{"formula": "YFeSi3", "sg": "I4mm", "xc": "r2SCAN meta-GGA", "average volume per atom [Å³/atom]": 16}
{"formula": "AsOF", "sg": "P21", "xc": "r2SCAN+rVV10", "ratio of bulk modulus to shear modulus": 1.29, "compressional wave velocity [km/s]": 2.65, "transverse speed of sound [km/s]": 1.64, "Debye velocity [km/s]": 1.80, "TD [K]": 213, "κph,min [W/m·K]": 0.52}
{"formula": "ZrIrSi", "sg": "Pnma", "xc": "r2SCAN meta-GGA", "distance between the nearest iridium and silicon atoms [Å]": 2.44, "distance between the nearest zirconium and silicon atoms [Å]": 2.81}
{"formula": "Pd6SnBi2", "sg": "I4mm", "xc": "r2SCAN meta-GGA", "unscreened free-electron (Drude) plasma energy [eV]": 3.49, "minimum unscreened ħω_p over polarizations [eV]": 2.75, "negative of the ratio of the real to the imaginary part of the permittivity at 633 nm": 0.52, "solar absorptance of an opaque sample [%]": 33, "light transmittance τv of a 10 nm layer [%]": 23, "spectral width of the hyperbolic regime [eV]": 0.00}
{"formula": "Mg4FeO5", "sg": "P-1", "xc": "r2SCAN+U", "me* along a [m_e]": 3.4}
{"formula": "Rb2UO2Cl4·2H2O", "sg": "P-1", "xc": "r2SCAN meta-GGA", "average volume per atom [Å³/atom]": 20}
{"formula": "orthorhombic ordered Hf0.5Ti0.5Au3", "sg": "#25", "xc": "r2SCAN meta-GGA", "modulus of the titanium nuclear quadrupole coupling e²Qq/h [MHz]": 7.20, "position of the highest-frequency peak in the titanium NQR spectrum [MHz]": 1.53}
{"formula": "Ag2(NH3)(N5)2", "sg": "P21/c", "xc": "r2SCAN meta-GGA", "⟨V_Bader⟩(Ag) [Å3]": 23.5, "⟨V_Bader⟩(N) [Å3]": 12.4, "⟨V_Bader⟩(H) [Å3]": 3.2}